compound, symmetry, case, method, longest Au bond length in the first coordination shell [Å], strain perpendicular to the (001) plane [%]
AgAuCl4, C2/c, +2% (001) biaxial strain, r2SCAN+D3(BJ), 2.310, -2.507